EAM (force field) gives NiWTi2 (No. 123) a min. optical phonon freq. at Γ (imag. as negative) of 137.4 1/cm. GGA-PBEsol predicts that CuPtCo (No. 99) has a min. optical phonon freq. at Γ (imag. as negative) of 68.98 1/cm. PET-OMat-S (machine-learned potential) predicts that RuSc4Mg3 (No. 123) has a min. optical phonon freq. at Γ (imag. as negative) of 66.52 1/cm. GGA-PBEsol predicts that Cu3Ag2 (No. 129) has a min. optical phonon freq. at Γ (imag. as negative) of 54.38 1/cm. GGA-PBEsol predicts that Ba2Pt4InSn (P-3m1) has a min. optical phonon freq. at Γ (imag. as negative) of 25.37 1/cm. PET-OMat-S (machine-learned potential) gives AlCo2Mo (No. 225) a min. optical phonon freq. at Γ (imag. as negative) of 184.8 1/cm. MACE-MPA-0 (machine-learned potential) gives GaPtLa2 (No. 11) a min. optical phonon freq. at Γ (imag. as negative) of 41.35 1/cm. MACE-MPA-0 (machine-learned potential) predicts that Ni8ScP2 (No. 12) has a min. optical phonon freq. at Γ (imag. as negative) of 108.2 1/cm. MACE-MPA-0 (machine-learned potential) gives LiRhS2 (P-3m1) a min. optical phonon freq. at Γ (imag. as negative) of 181.5 1/cm. PET-OMat-S (machine-learned potential) predicts that V2FePt3 (Cmmm) (remark: not the ground state) has a min. optical phonon freq. at Γ (imag. as negative) of 77.91 1/cm. GGA-PBEsol gives ordered Mg0.25Cd0.25Zn0.5Se (No. 8) a min. optical phonon freq. at Γ (imag. as negative) of 42.25 1/cm. SevenNet-0 (machine-learned potential) gives ordered Hf0.6Zr0.4C (No. 139) a min. optical phonon freq. at Γ (imag. as negative) of 78.50 1/cm.